When an O vacancy with added N near the interface of amorphous HfO2 on amorphous InGa3Zn2O8 (1.0 Å into the amorphous HfO2 from interface 1) is calculated with HISS (remark: one site in one model; a metastable level in HSE06; the same calculation in HSE06 missed its lab check), the thermodynamic charge-state transition energy (0/-1) measured from the valence band top of amorphous InGa3Zn2O8 is 2.79 eV.
We ran TASK on O-deficient site (V_O) with 2 H added, close to the a-Al2O3/a-InGa3Zn2O8 interface (a-Al2O3 side of interface 1, d = 1.2 Å) (remark: one site in one model; one charge is only metastable; the glass itself may hold the carrier; includes a wider rearrangement of the stack; the same calculation in HSE06 missed its lab check) and found that its thermodynamic charge-state transition energy (+2/0) measured from the valence band top of amorphous InGa3Zn2O8 is 2.96 eV.